Calculations on beta-cristobalite SiO2 [I-42d] (+1.6% biaxial strain in the (001) plane) with r2SCANh yield a computed band gap of 7.33 eV. As measured, unstrained SiO2 (quartz, P3121) has a band gap of 9.0 eV (approximate). Calculations on ClCsF₂ [R-3m] with LDA yield a computed band gap of 3.41 eV.